DFT results

Formula, Space group, Case, Theory, Remark, Result
Mg2Ag2AsP, P4/nmm, 4 + 4 superlattice, r2SCAN meta-GGA, -, mass per unit volume 5.596 g cm⁻³; mean nearest-neighbour distance 2.662 angstrom; unit-cell parameter a 4.007 angstrom; unit cell dimension c 27.37 angstrom; P–neighbour distance averaged over the 9 closest atoms 2.770 angstrom; As–neighbour distance averaged over the 9 closest atoms 2.814 angstrom
hexagonal CaRu2Ni3, P6/mmm, -, r2SCAN meta-GGA, -, mass per unit volume 7.700 g cm⁻³; mean nearest-neighbour distance 2.576 angstrom; unit-cell parameter a 5.054 angstrom; unit cell dimension c 4.078 angstrom; Ru–neighbour distance averaged over the 6 closest atoms 2.507 angstrom
tetragonal NbTiWCo, P4mm, -, r2SCAN meta-GGA, -, mass per unit volume 10.58 g cm⁻³; mean nearest-neighbour distance 2.679 angstrom; unit-cell parameter a 3.135 angstrom; unit cell dimension c 6.128 angstrom; W–neighbour distance averaged over the 14 closest atoms 2.888 angstrom
FeCoPd3, R3m, -, GGA-PBEsol, -, mass per unit volume 10.81 g cm⁻³; mean nearest-neighbour distance 2.590 angstrom; unit-cell parameter a 2.679 angstrom; unit cell dimension c 32.18 angstrom; Pd–neighbour distance averaged over the 12 closest atoms 2.676 angstrom
monoclinic HfZrAl3, C2, "SL with (m, n) = (4, 4)", r2SCAN meta-GGA, -, mass per unit volume 6.384 g cm⁻³; mean nearest-neighbour distance 2.720 angstrom; unit-cell parameter a 13.85 angstrom; lattice parameter b 5.526 angstrom; unit cell dimension c 9.536 angstrom; angle between the a and c axes of the conventional cell 90.01 deg
tetragonal ordered PbSe0.5S0.5, P4/mmm, "SL with (m, n) = (3, 3)", GGA-PBEsol, -, mass per unit volume 8.053 g cm⁻³; mean nearest-neighbour distance 2.964 angstrom; unit-cell parameter a 4.249 angstrom; unit cell dimension c 18.00 angstrom; Se–neighbour distance averaged over the 6 closest atoms 3.021 angstrom; S–neighbour distance averaged over the 6 closest atoms 2.985 angstrom
tetragonal Hf2TaNbCr8, P-4m2, "SL with (m, n) = (2, 2)", r2SCAN meta-GGA, -, mass per unit volume 10.24 g cm⁻³; mean nearest-neighbour distance 2.604 angstrom; unit-cell parameter a 4.933 angstrom; unit cell dimension c 13.95 angstrom; Nb–neighbour distance averaged over the 16 closest atoms 2.926 angstrom; Ta–neighbour distance averaged over the 16 closest atoms 2.922 angstrom
rhombohedral CsRbKCu3AsP, R3m, "SL with (m, n) = (1, 1)", HSE06 hybrid DFT, -, mass per unit volume 4.082 g cm⁻³; mean nearest-neighbour distance 2.760 angstrom; unit-cell parameter a 6.188 angstrom; unit cell dimension c 20.39 angstrom; Rb–neighbour distance averaged over the 14 closest atoms 3.658 angstrom; Cs–neighbour distance averaged over the 14 closest atoms 3.679 angstrom
tetragonal SrLiCuO2, P-4m2, "SL with (m, n) = (2, 2)", HSE06 hybrid DFT, -, mass per unit volume 4.417 g cm⁻³; mean nearest-neighbour distance 1.949 angstrom; unit-cell parameter a 5.382 angstrom; unit cell dimension c 9.868 angstrom; Cu–neighbour distance averaged over the 2 closest atoms 1.843 angstrom; Li–neighbour distance averaged over the 2 closest atoms 1.808 angstrom
monoclinic AlInGa2As4, Pc, "SL with (m, n) = (2, 2)", HSE06 hybrid DFT, -, mass per unit volume 4.991 g cm⁻³; mean nearest-neighbour distance 2.471 angstrom; unit-cell parameter a 7.083 angstrom; lattice parameter b 8.179 angstrom; unit cell dimension c 7.073 angstrom; angle between the a and c axes of the conventional cell 109.4 deg
HfZrI4Cl2, Pm, 2 + 2 superlattice, r²SCAN+D3(BJ), -, mass per unit volume 4.949 g cm⁻³; mean nearest-neighbour distance 2.707 angstrom; unit-cell parameter a 7.173 angstrom; lattice parameter b 12.64 angstrom; unit cell dimension c 7.181 angstrom; angle between the a and c axes of the conventional cell 119.1 deg
monoclinic Ba2ZnHgO4, P2/m, "SL with (m, n) = (1, 1)", r2SCAN meta-GGA, -, mass per unit volume 5.421 g cm⁻³; mean nearest-neighbour distance 2.064 angstrom; unit-cell parameter a 6.726 angstrom; lattice parameter b 4.120 angstrom; unit cell dimension c 7.139 angstrom; angle between the a and c axes of the conventional cell 110.6 deg
W2Co5Ir5, Pmmm, 1 + 1 superlattice, GGA-PBEsol, -, mass per unit volume 17.70 g cm⁻³; mean nearest-neighbour distance 2.579 angstrom; unit-cell parameter a 3.648 angstrom; lattice parameter b 3.757 angstrom; unit cell dimension c 11.11 angstrom; Ir–neighbour distance averaged over the 12 closest atoms 2.625 angstrom
Sr2FeCuO4, C2/m, 2 + 2 superlattice, r2SCAN meta-GGA, not the ground state, mass per unit volume 4.951 g cm⁻³; mean nearest-neighbour distance 1.978 angstrom; unit-cell parameter a 15.51 angstrom; lattice parameter b 3.627 angstrom; unit cell dimension c 8.556 angstrom; angle between the a and c axes of the conventional cell 91.19 deg
tetragonal TaTiCo6, I4mm, "SL with (m, n) = (1, 1)", GGA-PBEsol, -, mass per unit volume 10.51 g cm⁻³; mean nearest-neighbour distance 2.510 angstrom; unit-cell parameter a 3.583 angstrom; unit cell dimension c 14.34 angstrom; Ta–neighbour distance averaged over the 12 closest atoms 2.548 angstrom; Ti–neighbour distance averaged over the 12 closest atoms 2.520 angstrom
LaAlTeSe, P1, 2 + 2 superlattice, r2SCAN meta-GGA, -, mass per unit volume 5.648 g cm⁻³; mean nearest-neighbour distance 2.727 angstrom; unit-cell parameter a 4.401 angstrom; lattice parameter b 6.168 angstrom; unit cell dimension c 8.592 angstrom; mean shortest distance from Te to any other atom 2.732 angstrom